Computed values

| Formula | Space group | Case | Theory | Band gap in RPBE [eV] |
|---|---|---|---|---|
| La3SnI3 (lanthanum tin iodide) | I4132, cubic | compare: elements | RPBE | 0.00 |
| PdAu3 intermetallic | I4/mmm, tetragonal | compare: elements | RPBE | 0.00 |